Calculated properties

According to r2SCAN+rVV10, SiMe3Cl adsorbed on fluorinated bixbyite Y2O3(111), with 3.1 bridging F per nm² (coverage 0.52 per nm², intact) (remark: at best metastable, as a reacted form is lower in r2SCAN+rVV10) has a shortest Cl-Y bond length between adsorbate and surface of 3.12 Å, a largest-magnitude change in Si-Cl bond length on adsorption (signed) of 0.066 Å and a largest-magnitude change in Si-C bond length on adsorption (signed) of -0.010 Å.